Simulation summary

| Compound | Symmetry | Case | Functional | Remark | Energy of substitution [eV] |
|---|---|---|---|---|---|
| hexagonal gadolinium indate | - | substitutional zinc impurity at the indium site, 1 out of 6 | r²SCAN | - | 2.3 |
| InSbTe2 | R3m, No. 160 | substitutional arsenic impurity at the tellurium site (site 1 of 2), 1 out of 14 | PET-OMAD-S (machine-learned potential) | - | 0.2 |
| In10Sn4Bi | I4/m, No. 87 | substitutional silicon impurity at the indium site (8-fold site), 1 out of 20 | LDA | doubtful: it includes the strain energy of another functional's geometry | 0.9 |
| TaNbMoMn | P4mm, No. 99 | substitutional iron impurity at the manganese site, 1 out of 8 | HSE06 | doubtful: it includes the strain energy of another functional's geometry | -0.5 |
| In4PAs3 | Pm, No. 6 | substitutional sulfur impurity at the phosphorus site, 1 out of 4 | GGA-PBEsol | doubtful | -0.3 |
| Ag7Al | Fm-3m, No. 225 | substitutional thallium impurity at the aluminum site, 1 out of 4 | MS-PBEl | doubtful: it includes the strain energy of another functional's geometry | 0.7 |
| CaYSe2 | P4/mmm, No. 123 | substitutional zirconium impurity at the calcium site, 1 out of 8 | PET-MAD-S 1.6 (machine-learned potential) | - | 2.1 |
| HfZrTaS6 | - | substitutional phosphorus impurity at the sulfur site (next to 1 Hf and 2 Zr) in a sheet, 1 out of 18 | GGA-PBEsol | - | 2.0 |
| Ta4WSe10 | - | Sb substituting for Ta (site 4 of 4) in a sheet, 1 in 8 | vdW-DF2 | doubtful: it includes the strain energy of another functional's geometry | 2.8 |
| kyanite (Al2SiO5) | - | substitutional copper impurity at the silicon site (site 2 of 2), 1 out of 8 | MS-PBEl | doubtful: it includes the strain energy of another functional's geometry | 9.7 |
| LaTaGe | P4/nmm | Ga substituting for Ge, 1 in 8 | r²SCAN | - | 0.9 |
| tetragonal SrHfO3 | I4/mcm | Sb substituting for Hf, 1 in 6 | r²SCAN | - | 8.2 |
| Pt3In2 | P63/mmc, No. 194 | substitutional lutetium impurity at the indium site (site 1 of 3), 1 out of 16 | vdW-DF-cx | doubtful: it includes the strain energy of another functional's geometry | -1.7 |
| NbAu2 | P6/mmm | Ga substituting for Nb, 1 in 9 | r²SCAN | doubtful | 1.2 |
| InGa2Al5As8 | Cm, No. 8 | substitutional thallium impurity at the aluminum site (site 1 of 5), 1 out of 10 | GGA-PBEsol | - | 1.3 |
| Zn2Si2P3As | C2 | Te substituting for As, 1 in 4 | GGA-PBEsol | - | 1.2 |
| HfZr3MoC5 | R3m, No. 160 | substitutional fluorine impurity at the carbon site (site 3 of 5), 1 out of 15 | BEEF-vdW | doubtful: it includes the strain energy of another functional's geometry | -3.3 |
| NbTeBr3 | P2/c, No. 13 | substitutional arsenic impurity at the tellurium site, 1 out of 8 | r2SCAN+D3(BJ) | - | 0.7 |
| pyrite-type palladium diselenide | - | substitutional beryllium impurity at the palladium site, 1 out of 8 | r2SCAN+D3(BJ)-ATM+SOC | doubtful: it includes the strain energy of another functional's geometry | 0.4 |
| Nb2CuCS2 | P3m1, No. 156 | substitutional tantalum impurity at the niobium site (3-fold site), 1 out of 8 | BEEF-vdW | doubtful: it includes the strain energy of another functional's geometry | 0.1 |
| ordered inverse spinel dizinc titanate | - | substitutional copper impurity at the zinc site (6-fold site), 1 out of 8 | BEEF-vdW | doubtful: it includes the strain energy of another functional's geometry | 2.0 |
| HfNbZn2 | P4/mmm, No. 123 | substitutional tantalum impurity at the hafnium site, 1 out of 8 | GGA-PBEsol | - | 0.4 |
| Hf2Pt2Se3Te5 | P1, No. 1 | substitutional vanadium impurity at the platinum site (site 2 of 2), 1 out of 4 | SevenNet-l3i5 (machine-learned potential) | doubtful: it includes the strain energy of another functional's geometry | 0.0 |
| Zr3Ag3S8 | R-3m, No. 166 | substitutional indium impurity at the silver site (6-fold site), 1 out of 6 | TM | doubtful: it includes the strain energy of another functional's geometry | -2.4 |
| Nb2TiSiC4 | P3m1, No. 156 | substitutional bismuth impurity at the niobium site (site 2 of 2), 1 out of 8 | HSE06 | doubtful: it includes the strain energy of another functional's geometry | 4.4 |
| VNi3Se4 | P-43m, No. 215 | substitutional chromium impurity at the vanadium site, 1 out of 4 | GGA-PBEsol | - | 0.7 |
| UV2 | Fd-3m, No. 227 | substitutional lutetium impurity at the uranium site, 1 out of 8 | HSE06 | - | 0.8 |
| Ca2Al2O5 | Ima2 | P substituting for O (site 3 of 3), 1 in 20 | HSE06 | - | 7.3 |
| scandium orthovanadate | Cmcm, No. 63 | substitutional tantalum impurity at the vanadium site, 1 out of 6 | PET-MAD-S 1.6+D3(BJ) (machine-learned potential) | - | -1.1 |
| Al8As5Sb3 | P1, No. 1 | substitutional tin impurity at the antimony site (site 3 of 3), 1 out of 6 | r²SCAN | doubtful | 1.4 |
| SnPt4S7Se3 | P3m1, No. 156 | substitutional bismuth impurity at the platinum site (site 3 of 4), 1 out of 12 | SCAN+rVV10 | - | 2.0 |
| SrAl2Te4 | P4/nbm, No. 125 | substitutional lead impurity at the aluminum site (site 2 of 2), 1 out of 8 | r²SCAN | - | 1.5 |